First-principles data

TM run on Sr4PdAu3 [Pmm2], uniaxial strain ∥ [001]: -0.75% (remark: doubtful) finished: density of states within about 0.2 eV of the Fermi level = 0.496 states/eV per atom
HISS run on rutile NbO2 [P42/mnm] finished: density of states within about 0.2 eV of the Fermi level = 0.196 states/eV per atom
r2SCAN+rVV10 run on epsilon-TiO, biaxially strained by +1.5% in the (0001) plane finished: density of states within about 0.2 eV of the Fermi level = 0.117 states/eV per atom
r2SCAN+SOC run on HfPd2In [P4/mmm] finished: density of states within about 0.2 eV of the Fermi level = 0.564 states/eV per atom
rMS-RPBEl run on WO2 [Fm-3m] finished: density of states within about 0.2 eV of the Fermi level = 1.534 states/eV per atom, mean Fermi velocity = 2.016 10⁵ m/s, energy relative to the rutile structure = 535.4 meV/atom
optB88-vdW run on VPt2SSe5 [Cm] finished: density of states within about 0.2 eV of the Fermi level = 0.285 states/eV per atom, spin polarisation near the Fermi level = 67.30 %, largest spin moment on one atom = 1.194 μB
WC run on NbFe4Rh [F-43m], spins up-up-down-down finished: density of states within about 0.2 eV of the Fermi level = 1.706 states/eV per atom, largest spin moment on one atom = 1.464 μB, energy relative to the parallel start = 164.7 meV per Fe atom
PBEsol run on CoNiCu4Al4 [Cm] finished: density of states within about 0.2 eV of the Fermi level = 0.539 states/eV per atom
PBEsol run on WAs [Pnma] finished: density of states within about 0.2 eV of the Fermi level = 0.435 states/eV per atom
HSE06 run on MgPd5Al4 [P4/mmm], -2% biaxial strain in the (100) plane finished: density of states within about 0.2 eV of the Fermi level = 0.267 states/eV per atom
MS1 run on Sr4Ni3As [Pmm2], using the Sr4Ni3P cell parameters finished: density of states within about 0.2 eV of the Fermi level = 0.568 states/eV per atom
LDA run on PtAgSn6 [R-3] finished: density of states within about 0.2 eV of the Fermi level = 0.453 states/eV per atom
r2SCAN run on Hf4BC3 [Pm-3m], uniaxial strain ∥ [111]: +2.4%, transverse dimensions constant finished: density of states within about 0.2 eV of the Fermi level = 0.257 states/eV per atom, uniaxial stress, positive in tension = 10.12 GPa
HSE06 run on CuPtPd4Au2 [I4/mmm] finished: density of states within about 0.2 eV of the Fermi level = 0.600 states/eV per atom
r2SCAN+SOC run on Hf5Cd4Al [P4/mmm], biaxially strained by +1.5% in the (001) plane finished: density of states within about 0.2 eV of the Fermi level = 0.856 states/eV per atom
AM05 run on Hf5C4O [R-3m], uniaxial strain ∥ [11-20]: -3% finished: density of states within about 0.2 eV of the Fermi level = 0.278 states/eV per atom